Computed values

| Formula | Case | Method | Remark | Result |
|---|---|---|---|---|
| S-decorated V_N near the interface between Si3N4 and the polar GaN surfaces | d = 1.4 Å into GaN, interface 1: Ga-polar GaN(0001)/Si3N4 | r2SCAN meta-GGA | one site in one model; not checked against measurements | E_bind of S (isolated-atom reference, positive = stable against loss of the atom), same charge +1 with and without the atom 4.77 eV; binding energy relative to an isolated S atom (positive if bound) with the Fermi level at the valence band maximum of GaN 4.77 eV; energy released on binding a free S atom with the Fermi level in the middle of the GaN band gap 4.77 eV; S binding energy relative to the gas-phase atom (positive when bound, electron chemical potential at the GaN CBM) 4.76 eV |
| an O vacancy with added S near the interface of amorphous Al2O3 on amorphous In3GaZn2O8 | 0.4 Å into the amorphous In3GaZn2O8 from interface 1 | HISS | one site in one model; a lower structure may be missing; the passivant doesn't stay bonded at the defect; includes a wider rearrangement of the stack; an unsure charge correction; its depth differs with its charge; not checked against measurements | dissociation energy for release of a free S atom, E_F = E_VBM of a-In3GaZn2O8 12.06 eV; binding energy E_b referenced to an isolated S atom, positive for a bound state, for the Fermi level at the middle of the amorphous In3GaZn2O8 band gap 5.69 eV |